Relaxed structures from a DFT study of these cases:
- MoO2Cl2 adsorbed on a full inhibitor layer of octylphosphonic acid (bound by OctPO3H2 → PC8H18O3* + ½ H2; 5.0 per nm²) on bare TiN(100)
- the reaction [C8H17O3P]H* + MoO2Cl2 → [C8H17O3P]MoOCl2(OH)* at a full inhibitor layer of octylphosphonic acid (bound by OctPO3H2 → PC8H18O3* + ½ H2; 5.0 per nm²) on bare TiN(100)
- the reaction MoO2Cl2 → MoO2Cl* + Cl* at a full inhibitor layer of octylphosphonic acid (bound by OctPO3H2 → PC8H18O3* + ½ H2; 5.0 per nm²) on bare TiN(100)
- MoO2Cl2 adsorbed on a full inhibitor layer of octylphosphonic acid (bound by OctPO3H2 → PC8H18O3* + ½ H2; 5.0 per nm²), less one molecule per cell, on bare TiN(100)
- the reaction [C8H17O3P]H* + MoO2Cl2 → [C8H17O3P]MoOCl2(OH)* at a full inhibitor layer of octylphosphonic acid (bound by OctPO3H2 → PC8H18O3* + ½ H2; 5.0 per nm²), less one molecule per cell, on bare TiN(100)
- the reaction MoO2Cl2 → MoO2Cl* + Cl* at a full inhibitor layer of octylphosphonic acid (bound by OctPO3H2 → PC8H18O3* + ½ H2; 5.0 per nm²), less one molecule per cell, on bare TiN(100)

They can include metastable forms and reference structures, such as a clean host or a free molecule. Learned potentials proposed many of the starting structures, and made any amorphous part.

A slab (C64Cl2H144MoN80O26P8Ti80, net moment 1 μB), relaxed in r2SCAN+rVV10 with the first 80 atoms held:
405
Lattice="13.3585 0 0 0 13.3585 0 0 0 32.5" pbc="T T F"
N 0 0 6
N 6.679 0 6
Ti 4.676 0.668 6
Ti 11.355 0.668 6
N 2.672 1.336 6
N 9.351 1.336 6
Ti 0.668 2.004 6
Ti 7.347 2.004 6
N 5.343 2.672 6
N 12.023 2.672 6
Ti 3.34 3.34 6
Ti 10.019 3.34 6
N 1.336 4.008 6
N 8.015 4.008 6
Ti 6.011 4.676 6
Ti 12.691 4.676 6
N 4.008 5.343 6
N 10.687 5.343 6
Ti 2.004 6.011 6
Ti 8.683 6.011 6
N 0 6.679 6
N 6.679 6.679 6
Ti 4.676 7.347 6
Ti 11.355 7.347 6
N 2.672 8.015 6
N 9.351 8.015 6
Ti 0.668 8.683 6
Ti 7.347 8.683 6
N 5.343 9.351 6
N 12.023 9.351 6
Ti 3.34 10.019 6
Ti 10.019 10.019 6
N 1.336 10.687 6
N 8.015 10.687 6
Ti 6.011 11.355 6
Ti 12.691 11.355 6
N 4.008 12.023 6
N 10.687 12.023 6
Ti 2.004 12.691 6
Ti 8.683 12.691 6
Ti 0 0 8.112
Ti 6.679 0 8.112
N 4.676 0.668 8.112
N 11.355 0.668 8.112
Ti 2.672 1.336 8.112
Ti 9.351 1.336 8.112
N 0.668 2.004 8.112
N 7.347 2.004 8.112
Ti 5.343 2.672 8.112
Ti 12.023 2.672 8.112
N 3.34 3.34 8.112
N 10.019 3.34 8.112
Ti 1.336 4.008 8.112
Ti 8.015 4.008 8.112
N 6.011 4.676 8.112
N 12.691 4.676 8.112
Ti 4.008 5.343 8.112
Ti 10.687 5.343 8.112
N 2.004 6.011 8.112
N 8.683 6.011 8.112
Ti 0 6.679 8.112
Ti 6.679 6.679 8.112
N 4.676 7.347 8.112
N 11.355 7.347 8.112
Ti 2.672 8.015 8.112
Ti 9.351 8.015 8.112
N 0.668 8.683 8.112
N 7.347 8.683 8.112
Ti 5.343 9.351 8.112
Ti 12.023 9.351 8.112
N 3.34 10.019 8.112
N 10.019 10.019 8.112
Ti 1.336 10.687 8.112
Ti 8.015 10.687 8.112
N 6.011 11.355 8.112
N 12.691 11.355 8.112
Ti 4.008 12.023 8.112
Ti 10.687 12.023 8.112
N 2.004 12.691 8.112
N 8.683 12.691 8.112
Ti 4.694 0.671 10.223
Ti 11.336 0.669 10.219
N 2.671 1.334 10.235
Ti 0.657 2.031 10.22
Ti 7.363 2.003 10.221
N 5.35 2.669 10.246
Ti 10.031 3.342 10.227
Ti 3.346 3.356 10.213
Ti 6.01 4.66 10.222
Ti 12.691 4.679 10.231
N 4.008 5.348 10.248
Ti 1.995 6.005 10.24
Ti 8.709 6.003 10.217
N 6.683 6.681 10.235
Ti 4.659 7.352 10.219
Ti 11.356 7.357 10.236
Ti 0.673 8.683 10.236
Ti 7.351 8.707 10.214
Ti 3.335 10.021 10.229
Ti 10.018 10.015 10.228
Ti 12.676 11.334 10.232
Ti 5.999 11.35 10.221
Ti 2.012 12.661 10.217
Ti 8.674 12.686 10.234
N 13.357 13.357 10.239
N 6.68 -0.001 10.259
N 9.351 1.335 10.261
N 12.023 2.672 10.259
N 1.337 4.011 10.261
N 8.022 4.008 10.251
N 10.697 5.346 10.265
N -0.001 6.681 10.274
N 2.667 8.013 10.258
N 9.349 8.014 10.253
N 12.022 9.346 10.265
N 5.34 9.35 10.256
N 1.33 10.681 10.262
N 8.013 10.693 10.26
N 4.008 12.025 10.253
N 10.681 12.021 10.262
Ti 0.004 0.002 12.217
Ti 2.675 1.335 12.214
Ti 6.682 6.679 12.215
N 11.373 0.646 12.286
N 4.66 0.693 12.298
N 0.678 1.988 12.346
N 7.359 1.992 12.285
Ti 5.363 2.692 12.341
N 3.355 3.315 12.279
N 10.022 3.359 12.286
N 6.02 4.698 12.308
N 12.711 4.663 12.299
Ti 4.007 5.332 12.34
N 2.001 6.022 12.331
N 8.681 6 12.301
N 4.697 7.328 12.288
N 11.337 7.362 12.306
N 0.676 8.668 12.3
N 7.327 8.685 12.295
N 3.327 10.032 12.302
N 10.016 10.005 12.292
N 6.009 11.344 12.283
N 12.679 11.376 12.324
N 1.991 12.702 12.34
N 8.668 12.712 12.309
Ti 6.661 0.009 12.367
Ti 9.352 1.332 12.398
Ti 12.048 2.671 12.396
Ti 1.339 3.992 12.396
Ti 8.035 4.022 12.361
Ti 10.687 5.346 12.399
Ti 0.003 6.686 12.411
Ti 2.686 8.011 12.363
Ti 9.338 8.012 12.359
Ti 12.015 9.348 12.404
Ti 5.358 9.353 12.396
Ti 1.329 10.695 12.384
Ti 7.992 10.68 12.4
Ti 3.984 12.02 12.379
Ti 10.669 12.016 12.375
O 9.603 1.427 14.347
O 11.878 2.582 14.367
O 5.606 2.835 14.395
O 7.943 3.899 14.402
O 1.593 4.004 14.403
O 3.865 5.149 14.409
O 10.921 5.375 14.414
O 13.093 6.666 14.449
O 2.947 8.044 14.406
O 5.19 9.268 14.375
O 12.231 9.421 14.383
O 1.172 10.569 14.448
O 8.115 10.801 14.363
O 4.128 12.12 14.352
O 6.385 13.315 14.439
O 10.412 11.885 14.457
Cl 8.937 7.909 14.756
H 4.819 1.729 15.116
H 5.16 5.144 15.139
P 10.688 2.09 15.192
P 6.663 3.631 15.189
P 2.614 4.773 15.227
H 2.267 6.892 15.199
P 4.02 8.799 15.225
P 13.255 10.183 15.219
P 9.13 11.515 15.241
H 11.714 11.662 15.238
P 5.079 12.963 15.183
P 12.013 5.996 15.267
H 7.712 13.125 15.263
H 9.4 3.768 15.438
H 2.581 10.378 15.354
O 4.356 0.952 15.563
O 6.056 5.013 15.6
H 10.425 7.506 15.589
O 12.575 11.496 15.743
O 2.05 6.111 15.796
O 8.458 12.795 15.845
H 11.686 0.141 15.873
O 3.281 9.981 15.939
O 10.015 3.251 16.008
H 13.312 4.225 16.026
H 5.302 7.057 16.105
O 11.217 7.126 16.186
H 0.967 8.418 16.316
C 11.32 0.999 16.434
H 7.71 1.938 16.42
H 3.535 2.92 16.379
H 6.071 11.269 16.434
C 12.631 4.907 16.539
H 10.375 9.911 16.463
C 4.639 7.797 16.555
H 13.128 2.15 16.717
C 6.995 2.724 16.686
C 2.978 3.806 16.692
C 0.31 9.22 16.665
C 9.553 10.589 16.711
C 5.402 12.093 16.71
H 11.758 4.325 16.836
H 6.057 2.223 16.948
H 8.695 9.951 16.943
H 10.469 0.664 17.028
H 2.001 3.43 17.02
H 3.79 7.261 16.985
H 12.735 8.733 16.96
H 4.449 11.624 16.968
H 6.264 9.057 17.222
H 0.483 13.264 17.224
C 12.444 1.542 17.317
H 4.633 4.938 17.518
H 6.876 0.022 17.647
H 8.371 4.131 17.597
H 0.887 5.946 17.553
H 1.693 10.643 17.572
H 10.721 12.162 17.59
C 5.394 8.547 17.652
C 3.674 4.531 17.848
C 13.263 5.542 17.786
C 7.498 3.542 17.872
O 8.863 7.791 17.899
C 0.914 9.939 17.874
C 9.911 11.497 17.888
C 5.943 12.875 17.905
C 13.239 0.418 17.982
H 12.017 2.202 18.078
H 12.69 6.417 18.121
Mo 10.284 6.877 18.126
H 4.749 9.313 18.095
H 9.054 12.134 18.128
H 5.223 0.293 18.188
H 6.724 4.251 18.179
H 3.063 5.386 18.156
O 10.15 5.184 18.311
H 6.542 6.845 18.261
H 2.256 8.321 18.295
H 0.137 10.527 18.373
H 12.552 13.017 18.37
H 0.538 3.666 18.623
H 1.489 1.636 18.728
H 8.607 1.897 18.692
H 4.511 2.756 18.745
C 5.868 7.574 18.724
C 1.5 8.909 18.835
H 6.904 11.167 18.786
C 13.353 4.559 18.947
H 11.269 10.179 18.886
C 7.86 2.627 19.036
C 3.895 3.615 19.047
C 0.765 0.909 19.116
H 5.008 7.011 19.107
H 0.714 8.204 19.127
C 10.37 10.756 19.128
C 6.193 11.946 19.09
H 2.175 12.635 19.13
H 12.343 4.224 19.209
H 6.977 2.043 19.326
H 5.265 11.418 19.345
H 2.932 3.198 19.365
H 9.62 10.023 19.446
H 7.343 8.938 19.465
H 0.148 1.453 19.843
H 2.918 10.21 19.799
C 1.517 13.158 19.837
H 9.295 3.93 19.948
H 5.512 4.74 19.924
H 1.683 5.479 19.926
C 6.586 8.261 19.874
H 11.267 12.566 19.861
Cl 11.386 7.682 20.015
C 2.133 9.498 20.085
H 7.639 13.213 20.052
C 8.406 3.369 20.247
C 4.55 4.316 20.233
C 0.673 5.137 20.182
H 7.947 6.644 20.24
H 0.8 12.407 20.194
C 10.685 11.725 20.262
C 6.732 12.659 20.323
H 3.456 7.84 20.422
H 5.878 8.888 20.434
H 3.93 5.17 20.537
H 0.126 6.024 20.515
H 3.073 1.044 20.646
H 7.675 4.116 20.578
H 1.385 10.078 20.639
H 9.754 12.166 20.636
H 6.008 0.054 20.661
C 7.268 7.284 20.819
C 2.337 0.318 21.012
H 1.329 3.257 21.007
C 2.725 8.428 20.994
H 12.352 10.602 21.022
H 9.443 1.668 21.064
H 5.389 2.545 21.123
H 7.753 10.94 21.106
H 3.731 12.046 21.119
C 0.755 4.135 21.328
H 6.522 6.609 21.257
H 1.936 7.725 21.288
C 8.754 2.453 21.41
C 4.763 3.395 21.428
C 11.464 11.114 21.417
H 8.799 8.635 21.48
C 7.058 11.708 21.469
H 13.105 3.767 21.56
H 1.677 0.873 21.693
H 3.799 2.968 21.733
H 7.853 1.931 21.757
H 6.15 11.167 21.77
C 3.053 12.584 21.792
C 8.05 7.97 21.929
H 10.865 10.336 21.905
H 12.487 12.933 21.921
H 4.149 9.73 21.953
H 2.319 11.845 22.132
H 10.293 3.717 22.217
C 3.403 8.977 22.242
H 6.364 4.52 22.329
H 2.38 5.106 22.347
H 9.392 6.332 22.263
H 4.811 7.374 22.437
C 11.894 12.161 22.433
H 8.528 12.998 22.37
H 7.377 8.614 22.51
C 9.39 3.203 22.572
C 5.402 4.085 22.626
C 1.386 4.709 22.588
H 4.588 0.483 22.667
C 7.665 12.397 22.684
H 11.006 12.676 22.822
H 8.709 3.996 22.905
H 4.774 4.93 22.937
H 0.794 5.566 22.935
C 8.75 6.991 22.86
H 2.667 9.506 22.861
C 3.834 13.116 22.984
C 4.084 7.896 23.07
H 6.943 13.109 23.105
H 0.188 11.026 23.202
H 7.999 6.346 23.332
H 8.844 10.728 23.338
H 10.414 1.517 23.42
H 2.124 2.847 23.368
H 3.341 7.144 23.364
H 6.258 2.319 23.502
H 10.361 8.301 23.474
H 4.348 12.314 23.52
C 12.702 11.605 23.596
H 3.173 0.262 23.694
C 1.516 3.692 23.716
C 9.745 2.319 23.758
C 5.622 3.157 23.814
C 8.109 11.42 23.765
H 0.528 3.278 23.947
C 9.582 7.683 23.93
H 0.503 0.037 23.976
H 5.525 9.195 24.029
H 8.839 1.823 24.125
H 4.664 2.716 24.112
H 7.255 10.801 24.067
H 12.084 10.896 24.16
C 4.783 8.442 24.306
H 11.324 3.576 24.547
C 13.216 12.7 24.521
H 10.073 6.963 24.589
H 8.962 8.335 24.55
H 7.225 4.292 24.731
H 9.577 12.701 24.719
H 3.127 4.697 24.762
C 10.406 3.093 24.89
H 5.301 7.655 24.859
H 12.388 13.281 24.936
C 6.256 3.865 25.003
C 2.136 4.286 24.973
H 4.07 8.916 24.985
C 8.701 12.106 24.988
H 9.743 3.877 25.265
H 5.623 4.684 25.354
H 1.52 5.1 25.365
H 0.432 12.295 25.355
H 7.975 12.783 25.448
H 10.663 2.444 25.73
H 9.009 11.383 25.745
H 6.416 3.185 25.841
H 2.247 3.541 25.763

A slab (C64H144N80O24P8Ti80), relaxed in r2SCAN+rVV10 with the first 80 atoms held:
400
Lattice="13.3585 0 0 0 13.3585 0 0 0 32.5" pbc="T T F"
N 0 0 6
N 6.679 0 6
Ti 4.676 0.668 6
Ti 11.355 0.668 6
N 2.672 1.336 6
N 9.351 1.336 6
Ti 0.668 2.004 6
Ti 7.347 2.004 6
N 5.343 2.672 6
N 12.023 2.672 6
Ti 3.34 3.34 6
Ti 10.019 3.34 6
N 1.336 4.008 6
N 8.015 4.008 6
Ti 6.011 4.676 6
Ti 12.691 4.676 6
N 4.008 5.343 6
N 10.687 5.343 6
Ti 2.004 6.011 6
Ti 8.683 6.011 6
N 0 6.679 6
N 6.679 6.679 6
Ti 4.676 7.347 6
Ti 11.355 7.347 6
N 2.672 8.015 6
N 9.351 8.015 6
Ti 0.668 8.683 6
Ti 7.347 8.683 6
N 5.343 9.351 6
N 12.023 9.351 6
Ti 3.34 10.019 6
Ti 10.019 10.019 6
N 1.336 10.687 6
N 8.015 10.687 6
Ti 6.011 11.355 6
Ti 12.691 11.355 6
N 4.008 12.023 6
N 10.687 12.023 6
Ti 2.004 12.691 6
Ti 8.683 12.691 6
Ti 0 0 8.112
Ti 6.679 0 8.112
N 4.676 0.668 8.112
N 11.355 0.668 8.112
Ti 2.672 1.336 8.112
Ti 9.351 1.336 8.112
N 0.668 2.004 8.112
N 7.347 2.004 8.112
Ti 5.343 2.672 8.112
Ti 12.023 2.672 8.112
N 3.34 3.34 8.112
N 10.019 3.34 8.112
Ti 1.336 4.008 8.112
Ti 8.015 4.008 8.112
N 6.011 4.676 8.112
N 12.691 4.676 8.112
Ti 4.008 5.343 8.112
Ti 10.687 5.343 8.112
N 2.004 6.011 8.112
N 8.683 6.011 8.112
Ti 0 6.679 8.112
Ti 6.679 6.679 8.112
N 4.676 7.347 8.112
N 11.355 7.347 8.112
Ti 2.672 8.015 8.112
Ti 9.351 8.015 8.112
N 0.668 8.683 8.112
N 7.347 8.683 8.112
Ti 5.343 9.351 8.112
Ti 12.023 9.351 8.112
N 3.34 10.019 8.112
N 10.019 10.019 8.112
Ti 1.336 10.687 8.112
Ti 8.015 10.687 8.112
N 6.011 11.355 8.112
N 12.691 11.355 8.112
Ti 4.008 12.023 8.112
Ti 10.687 12.023 8.112
N 2.004 12.691 8.112
N 8.683 12.691 8.112
N -0.001 0.002 10.239
Ti 4.699 0.67 10.229
Ti 11.332 0.67 10.223
N 2.671 1.336 10.235
Ti 0.651 2.03 10.22
Ti 7.362 2.008 10.231
Ti 10.029 3.339 10.231
Ti 3.346 3.355 10.218
Ti 6 4.661 10.228
Ti 12.683 4.671 10.228
Ti 1.99 6.006 10.238
Ti 8.698 5.987 10.216
N 6.678 6.68 10.237
Ti 4.652 7.348 10.22
Ti 11.378 7.351 10.228
N 9.351 8.015 10.237
Ti 0.682 8.687 10.229
Ti 7.332 8.709 10.22
Ti 3.351 10.017 10.228
Ti 10.023 10.034 10.22
N 1.339 10.685 10.246
Ti 6.005 11.347 10.228
Ti 12.68 11.343 10.225
Ti 2.018 12.667 10.214
Ti 8.668 12.685 10.24
N 9.347 1.334 10.266
N 5.348 2.668 10.25
N 12.019 2.669 10.265
N 1.334 4.01 10.258
N 8.017 4.005 10.252
N 4.002 5.347 10.255
N 10.691 5.346 10.254
N 0.002 6.68 10.263
N 2.668 8.013 10.264
N 5.34 9.346 10.264
N 12.027 9.35 10.251
N 8.013 10.689 10.26
N 4.013 12.024 10.253
N 10.68 12.028 10.254
N 6.681 13.357 10.262
Ti 2.671 1.333 12.214
Ti 6.682 6.681 12.215
Ti 9.356 8.014 12.218
Ti -0.001 13.356 12.221
N 11.367 0.646 12.292
N 4.663 0.69 12.313
N 0.672 1.986 12.345
N 7.355 1.994 12.302
Ti 5.357 2.686 12.342
N 3.348 3.317 12.289
N 10.015 3.357 12.307
N 6.004 4.7 12.319
N 12.697 4.66 12.296
N 1.988 6.02 12.323
N 8.677 6.028 12.334
N 4.687 7.323 12.287
N 11.346 7.377 12.305
N 0.675 8.678 12.303
N 7.351 8.663 12.345
Ti 12.043 9.383 12.339
N 3.337 10.031 12.304
N 10.026 9.999 12.294
Ti 1.359 10.705 12.339
N 6.016 11.333 12.295
N 12.688 11.381 12.301
Ti 10.65 12.018 12.347
N 2 12.708 12.33
N 8.666 12.699 12.328
Ti 6.677 0 12.366
Ti 9.351 1.338 12.404
Ti 12.037 2.666 12.415
Ti 1.321 3.985 12.381
Ti 8.021 4.026 12.352
Ti 3.988 5.338 12.354
Ti 10.677 5.344 12.374
Ti 13.355 6.689 12.373
Ti 2.666 8.01 12.404
Ti 5.349 9.34 12.415
Ti 7.999 10.656 12.39
Ti 4 12.025 12.372
O 9.582 1.406 14.386
O 11.878 2.527 14.415
O 5.586 2.813 14.426
O 1.525 3.973 14.385
O 7.874 3.972 14.423
O 10.832 5.462 14.353
O 2.876 8.056 14.387
O 5.178 9.159 14.416
O 12.276 9.621 14.435
O 8.192 10.641 14.404
O 1.255 10.673 14.41
O 4.153 12.095 14.363
O 3.757 5.22 14.451
O 13.118 6.635 14.467
O 10.4 11.894 14.464
O 6.438 13.252 14.464
H 11.721 11.999 15.038
H 11.54 8.476 15.101
P 13.289 10.528 15.146
H 4.87 1.653 15.155
P 10.639 2.132 15.214
P 6.617 3.634 15.218
P 2.526 4.729 15.237
H 5.081 5.13 15.197
P 11.776 6.33 15.16
P 3.946 8.755 15.222
P 5.132 12.891 15.2
H 9.297 3.801 15.281
H 2.619 10.428 15.302
P 9.167 11.429 15.258
O 12.7 11.967 15.346
H 7.728 13.021 15.31
H 1.104 6.329 15.378
O 11.047 7.687 15.491
O 4.448 0.88 15.647
O 5.948 4.967 15.702
O 9.957 3.378 15.887
O 3.266 9.99 15.917
O 8.452 12.659 15.91
O 1.808 5.923 15.96
H 3.804 2.999 16.165
H 11.86 0.444 16.341
H 4.393 6.728 16.315
H 7.731 1.925 16.361
H 10.276 9.646 16.391
H 6.096 11.134 16.395
H 1.379 2.419 16.534
C 3.093 3.707 16.587
H 12.734 4.706 16.557
C 4.465 7.767 16.633
C 11.131 1.193 16.654
C 7.033 2.703 16.69
C 12.06 5.55 16.741
H 0.817 8.971 16.668
C 9.623 10.463 16.702
C 5.458 11.971 16.704
H 5.526 7.966 16.805
C 0.2 9.867 16.786
H 10.237 0.665 16.995
H 6.113 2.193 16.993
H 11.099 5.118 17.031
H 8.683 9.992 17.015
H 4.497 11.526 16.973
H 12.581 9.534 17.15
C 1.97 2.947 17.289
H 3.652 4.348 17.275
H 12.584 2.603 17.402
H 1.8 11.181 17.403
H 8.439 4.104 17.571
H 0.202 6.882 17.56
H 2.581 8.131 17.598
H 11.179 11.697 17.567
H 6.979 13.216 17.628
H 3.11 1.202 17.811
C 11.706 2.066 17.77
H 1.298 3.663 17.776
C 12.582 6.475 17.834
C 0.83 10.845 17.778
C 7.599 3.479 17.88
H 11.899 7.325 17.935
C 3.625 8.004 17.891
C 10.219 11.261 17.863
H 0.2 11.737 17.861
C 6.048 12.715 17.9
H 10.974 2.83 18.05
H 9.558 12.103 18.096
H 5.349 0.136 18.225
C 2.496 1.952 18.321
H 6.83 4.15 18.274
H 5.581 6.029 18.321
H 3.928 8.951 18.349
H 3.088 6.03 18.517
H 8.788 1.817 18.56
H 12.84 0.51 18.74
H 6.986 10.956 18.713
H 1.648 1.412 18.758
C 3.686 6.862 18.907
H 11.073 9.576 18.921
C 12.084 1.262 19.004
C 8.051 2.518 18.975
H 4.246 2.996 19.042
H 1.541 9.257 19.042
H 0.065 4.951 19.102
C 1.016 10.211 19.15
C 10.406 10.425 19.124
C 6.322 11.759 19.06
C 12.694 5.767 19.174
C 5.084 6.358 19.242
H 7.197 1.906 19.29
H 7.824 6.476 19.306
H 11.21 0.698 19.352
C 3.301 2.601 19.44
H 11.732 5.294 19.416
H 6.12 8.262 19.356
H 9.442 9.986 19.409
H 5.386 11.268 19.36
H 0.037 9.966 19.58
H 2.733 11.406 19.636
H 0.111 2.715 19.775
H 2.752 3.47 19.831
H 3.187 7.186 19.829
H 9.512 3.815 19.886
H 4.993 5.462 19.87
C 5.986 7.357 19.963
H 11.902 11.713 19.981
H 7.905 12.895 19.971
C 12.607 2.14 20.132
H 0.751 7.079 20.134
C 1.793 11.096 20.112
H 4.101 0.749 20.198
C 8.639 3.221 20.19
C 7.346 6.732 20.259
C 13.091 6.705 20.302
H 12.44 7.589 20.279
C 10.956 11.246 20.285
H 1.233 12.021 20.301
C 6.951 12.441 20.268
H 11.844 2.885 20.396
H 10.267 12.076 20.492
C 3.609 1.65 20.588
H 7.905 3.939 20.571
H 6.312 13.275 20.589
H 8.398 8.565 20.67
H 7.176 5.78 20.775
H 5.498 7.679 20.892
H 2.669 1.304 21.036
H 9.757 1.543 20.961
H 0.393 0.601 21.1
H 9.303 7.117 21.053
C 8.304 7.565 21.104
H 7.836 10.68 21.134
H 5.458 2.547 21.233
H 2.684 9.493 21.229
C 9.024 2.278 21.32
C 13.004 1.358 21.373
H 11.857 9.614 21.362
C 2.105 10.404 21.431
C 7.184 11.505 21.448
H 8.14 1.699 21.619
C 11.181 10.454 21.566
H 12.138 0.799 21.746
C 4.482 2.281 21.664
H 0.245 5.15 21.707
C 12.992 6.059 21.675
H 6.232 11.04 21.741
H 11.956 5.733 21.824
H 10.235 10.006 21.895
H 1.171 10.07 21.902
H 3.786 11.657 21.909
H 4.029 3.228 21.991
H 1.083 2.78 22.107
H 10.486 3.559 22.248
H 12.718 11.739 22.349
C 2.874 11.289 22.4
H 8.75 12.666 22.36
H 5.093 0.418 22.536
C 0.207 2.234 22.484
C 9.586 3.001 22.538
C 7.884 7.672 22.565
H 12.908 7.966 22.642
H 2.277 12.183 22.625
H 1.122 7.198 22.727
H 6.941 8.21 22.68
C 11.765 11.309 22.686
C 7.801 12.201 22.655
H 12.829 3.001 22.754
C 0.046 7 22.8
C 4.689 1.38 22.873
H 8.861 3.754 22.878
H 11.101 12.165 22.87
H 7.757 6.676 23.001
H 7.152 13.027 22.972
H 8.636 8.197 23.158
H 3.716 1.15 23.321
H 10.627 1.304 23.346
H 1.289 0.647 23.438
H 6.596 2.203 23.497
H 3.87 9.718 23.472
H 8.733 10.479 23.534
C 0.601 1.45 23.728
C 9.919 2.066 23.694
C 3.248 10.592 23.7
H 11.034 5.77 23.813
H 12.634 9.696 23.809
C 8.043 11.273 23.838
C 5.609 1.99 23.92
H 9.013 1.523 23.985
C 11.988 10.561 23.993
H 13.072 0.952 24.133
H 7.105 10.771 24.103
C 13.058 6.496 24.199
H 2.339 10.2 24.173
H 4.893 11.906 24.218
H 5.204 2.934 24.295
H 0.124 5.494 24.339
H 11.121 7.457 24.317
H 11.032 10.158 24.349
H 2.139 2.814 24.415
C 11.557 6.467 24.472
H 11.423 3.309 24.641
C 3.98 11.51 24.67
H 0.23 11.81 24.75
H 5.749 1.324 24.774
C 1.247 2.313 24.801
H 9.546 12.493 24.813
C 10.497 2.789 24.901
H 0.185 7.138 24.941
H 3.356 12.365 24.944
H 0.559 3.088 25.149
C 12.614 11.434 25.072
C 8.601 11.999 25.054
H 9.8 3.54 25.282
H 11.986 12.3 25.293
H 7.908 12.77 25.401
H 11.345 6.162 25.498
H 4.259 10.991 25.589
H 1.546 1.722 25.669
H 10.723 2.098 25.716
H 8.784 11.315 25.885
H 12.759 10.882 26.003
